DFT results

DFT-r2SCAN gives cubic RuAl₁₂ [Im3̄, #204] a mean atoms-in-molecules (AIM) basin volume for Ru of 36.5 Å^3 and a mean atoms-in-molecules (AIM) basin volume for Al of 14.3 Å^3.

DFT-r2SCAN predicts that tetragonal CsBC₄N₄ [I4₁/a, #88] has a mean atoms-in-molecules (AIM) basin volume for Cs of 38.0 Å^3, a mean atoms-in-molecules (AIM) basin volume for B of 1.9 Å^3, a mean atoms-in-molecules (AIM) basin volume for C of 12.0 Å^3 and a mean atoms-in-molecules (AIM) basin volume for N of 23.5 Å^3.

DFT-r2SCAN predicts that tetragonal V₅Mo₄Cr [P4/mmm, #123] has a mean atoms-in-molecules (AIM) basin volume for V of 10.9 Å^3, a mean atoms-in-molecules (AIM) basin volume for Mo of 17.8 Å^3 and a mean atoms-in-molecules (AIM) basin volume for Cr of 14.3 Å^3.

DFT-r2SCAN predicts that monoclinic Ba₃Pd₃Zn [C2/m, #12] has a mean atoms-in-molecules (AIM) basin volume for Ba of 29.0 Å^3, a mean atoms-in-molecules (AIM) basin volume for Pd of 30.6 Å^3 and a mean atoms-in-molecules (AIM) basin volume for Zn of 18.6 Å^3.

r2SCAN+U gives rhombohedral Na₂Mn(CO₃)₂ [R3̄, #148] a mean atoms-in-molecules (AIM) basin volume for Na of 8.3 Å^3, a mean atoms-in-molecules (AIM) basin volume for Mn of 10.0 Å^3, a mean atoms-in-molecules (AIM) basin volume for C of 3.1 Å^3 and a mean atoms-in-molecules (AIM) basin volume for O of 14.6 Å^3.

DFT-r2SCAN gives tetragonal ScMg₁₄Ag [P4/mmm, #123] a mean atoms-in-molecules (AIM) basin volume for Sc of 19.0 Å^3, a mean atoms-in-molecules (AIM) basin volume for Mg of 20.6 Å^3 and a mean atoms-in-molecules (AIM) basin volume for Ag of 42.8 Å^3.

r2SCAN+U+rVV10 gives monoclinic LaFe₂Br₈ [Cm, #8] a mean atoms-in-molecules (AIM) basin volume for La of 22.1 Å^3, a mean atoms-in-molecules (AIM) basin volume for Fe of 13.4 Å^3 and a mean atoms-in-molecules (AIM) basin volume for Br of 39.2 Å^3.

DFT-r2SCAN gives orthorhombic WNi₂RhPt₂ [Pmc2₁, #26] a mean atoms-in-molecules (AIM) basin volume for W of 13.0 Å^3, a mean atoms-in-molecules (AIM) basin volume for Ni of 10.6 Å^3, a mean atoms-in-molecules (AIM) basin volume for Rh of 14.5 Å^3 and a mean atoms-in-molecules (AIM) basin volume for Pt of 16.3 Å^3.

r2SCAN+U gives monoclinic Zn₃Fe₈GaO₁₆ [Pm, #6] a mean atoms-in-molecules (AIM) basin volume for Zn of 10.8 Å^3, a mean atoms-in-molecules (AIM) basin volume for Fe of 7.7 Å^3, a mean atoms-in-molecules (AIM) basin volume for Ga of 9.1 Å^3 and a mean atoms-in-molecules (AIM) basin volume for O of 12.4 Å^3.

DFT-r2SCAN predicts that monoclinic AgAu₃Al₂ [C2/m, #12] has a mean atoms-in-molecules (AIM) basin volume for Ag of 16.7 Å^3, a mean atoms-in-molecules (AIM) basin volume for Au of 23.6 Å^3 and a mean atoms-in-molecules (AIM) basin volume for Al of 7.5 Å^3.

r2SCAN+rVV10 gives K2UOS3 [Immm] a mean atoms-in-molecules (AIM) basin volume for K of 21.4 Å^3, a mean atoms-in-molecules (AIM) basin volume for U of 16.3 Å^3, a mean atoms-in-molecules (AIM) basin volume for O of 14.9 Å^3 and a mean atoms-in-molecules (AIM) basin volume for S of 34.4 Å^3.

DFT-r2SCAN gives monoclinic SrB₂Se₄ [P2₁/c, #14] a mean atoms-in-molecules (AIM) basin volume for Sr of 20.5 Å^3, a mean atoms-in-molecules (AIM) basin volume for B of 6.6 Å^3 and a mean atoms-in-molecules (AIM) basin volume for Se of 30.7 Å^3.

r2SCAN+rVV10 predicts that FeNbTe4 [Pmn21] has a mean atoms-in-molecules (AIM) basin volume for Fe of 12.3 Å^3, a mean atoms-in-molecules (AIM) basin volume for Nb of 14.9 Å^3 and a mean atoms-in-molecules (AIM) basin volume for Te of 31.6 Å^3.

DFT-r2SCAN gives Ta3CSb [Cmcm] a mean atoms-in-molecules (AIM) basin volume for Ta of 15.0 Å^3, a mean atoms-in-molecules (AIM) basin volume for C of 11.4 Å^3 and a mean atoms-in-molecules (AIM) basin volume for Sb of 24.6 Å^3.

DFT-r2SCAN gives tetragonal Na₆Be₂O₅ [P4₂/mnm, #136] a mean atoms-in-molecules (AIM) basin volume for Na of 8.9 Å^3, a mean atoms-in-molecules (AIM) basin volume for Be of 1.7 Å^3 and a mean atoms-in-molecules (AIM) basin volume for O of 20.9 Å^3.

DFT-r2SCAN gives cubic La₁₂Ni₆Si [Im3̄, #204] a mean atoms-in-molecules (AIM) basin volume for La of 28.2 Å^3, a mean atoms-in-molecules (AIM) basin volume for Ni of 22.5 Å^3 and a mean atoms-in-molecules (AIM) basin volume for Si of 41.4 Å^3.

DFT-r2SCAN predicts that PuRh2Si2 [I4/mmm] has a mean atoms-in-molecules (AIM) basin volume for Pu of 19.6 Å^3, a mean atoms-in-molecules (AIM) basin volume for Rh of 18.0 Å^3 and a mean atoms-in-molecules (AIM) basin volume for Si of 13.7 Å^3.

DFT-r2SCAN predicts that cubic Zn₄B₆O₁₂Se [I4̄3m, #217] has a mean atoms-in-molecules (AIM) basin volume for Zn of 10.6 Å^3, a mean atoms-in-molecules (AIM) basin volume for B of 1.2 Å^3, a mean atoms-in-molecules (AIM) basin volume for O of 12.3 Å^3 and a mean atoms-in-molecules (AIM) basin volume for Se of 29.5 Å^3.

DFT-r2SCAN gives rhombohedral NaCa₂NpO₆ [R3, #146] a mean atoms-in-molecules (AIM) basin volume for Na of 8.3 Å^3, a mean atoms-in-molecules (AIM) basin volume for Ca of 12.5 Å^3, a mean atoms-in-molecules (AIM) basin volume for Np of 13.3 Å^3 and a mean atoms-in-molecules (AIM) basin volume for O of 16.3 Å^3.

r2SCAN+U predicts that hexagonal Ca₂V₃O₈ [P6₃, #173] has a mean atoms-in-molecules (AIM) basin volume for Ca of 12.7 Å^3, a mean atoms-in-molecules (AIM) basin volume for V of 7.1 Å^3 and a mean atoms-in-molecules (AIM) basin volume for O of 14.4 Å^3.

r2SCAN+rVV10 gives monoclinic KAuPTe₃ [C2/m, #12] a mean atoms-in-molecules (AIM) basin volume for K of 23.6 Å^3, a mean atoms-in-molecules (AIM) basin volume for Au of 34.1 Å^3, a mean atoms-in-molecules (AIM) basin volume for P of 19.2 Å^3 and a mean atoms-in-molecules (AIM) basin volume for Te of 39.7 Å^3.

DFT-r2SCAN predicts that monoclinic LaPdAuSn₂ [P2₁/m, #11] has a mean atoms-in-molecules (AIM) basin volume for La of 24.0 Å^3, a mean atoms-in-molecules (AIM) basin volume for Pd of 21.8 Å^3, a mean atoms-in-molecules (AIM) basin volume for Au of 27.4 Å^3 and a mean atoms-in-molecules (AIM) basin volume for Sn of 22.7 Å^3.

DFT-r2SCAN predicts that tetragonal BaAuZnGa₂ [I4̄m2, #119] has a mean atoms-in-molecules (AIM) basin volume for Ba of 25.9 Å^3, a mean atoms-in-molecules (AIM) basin volume for Au of 26.5 Å^3, a mean atoms-in-molecules (AIM) basin volume for Zn of 18.8 Å^3 and a mean atoms-in-molecules (AIM) basin volume for Ga of 20.6 Å^3.

DFT-r2SCAN predicts that rhombohedral Hf₃NbC₄ [R3̄m, #166] has a mean atoms-in-molecules (AIM) basin volume for Hf of 11.0 Å^3, a mean atoms-in-molecules (AIM) basin volume for Nb of 11.2 Å^3 and a mean atoms-in-molecules (AIM) basin volume for C of 13.3 Å^3.

DFT-r2SCAN gives tetragonal ordered Hf₀.₇₅Zr₀.₂₅Zn [P4/mmm, #123] a mean atoms-in-molecules (AIM) basin volume for Hf of 16.7 Å^3, a mean atoms-in-molecules (AIM) basin volume for Zr of 16.8 Å^3 and a mean atoms-in-molecules (AIM) basin volume for Zn of 18.9 Å^3.

DFT-r2SCAN gives triclinic CaH₄P₂O₈ (calcium dihydrogen phosphate) [P1̄, #2] a mean atoms-in-molecules (AIM) basin volume for Ca of 13.0 Å^3, a mean atoms-in-molecules (AIM) basin volume for H of 1.4 Å^3, a mean atoms-in-molecules (AIM) basin volume for P of 2.9 Å^3 and a mean atoms-in-molecules (AIM) basin volume for O of 17.0 Å^3.

DFT-r2SCAN gives rutile-type palladium(II) fluoride [P4₂/mnm, #136] a mean atoms-in-molecules (AIM) basin volume for Pd of 15.0 Å^3 and a mean atoms-in-molecules (AIM) basin volume for F of 13.6 Å^3.

DFT-r2SCAN gives Co3Rh2Pt2 [C2/m] a mean atoms-in-molecules (AIM) basin volume for Co of 10.3 Å^3, a mean atoms-in-molecules (AIM) basin volume for Rh of 14.0 Å^3 and a mean atoms-in-molecules (AIM) basin volume for Pt of 16.7 Å^3.

r2SCAN+rVV10 gives Au(O2)F [C2221] a mean atoms-in-molecules (AIM) basin volume for Au of 19.1 Å^3, a mean atoms-in-molecules (AIM) basin volume for O of 11.1 Å^3 and a mean atoms-in-molecules (AIM) basin volume for F of 12.5 Å^3.

r2SCAN+rVV10 predicts that LiCl3 [P21/m] has a mean atoms-in-molecules (AIM) basin volume for Li of 3.6 Å^3 and a mean atoms-in-molecules (AIM) basin volume for Cl of 28.3 Å^3.

DFT-r2SCAN predicts that tetragonal Ti₂CuAu [P4mm, #99] has a mean atoms-in-molecules (AIM) basin volume for Ti of 12.5 Å^3, a mean atoms-in-molecules (AIM) basin volume for Cu of 14.8 Å^3 and a mean atoms-in-molecules (AIM) basin volume for Au of 21.5 Å^3.

DFT-r2SCAN gives orthorhombic ScNi₆Zn₆ [Immm, #71] a mean atoms-in-molecules (AIM) basin volume for Sc of 11.1 Å^3, a mean atoms-in-molecules (AIM) basin volume for Ni of 12.7 Å^3 and a mean atoms-in-molecules (AIM) basin volume for Zn of 13.1 Å^3.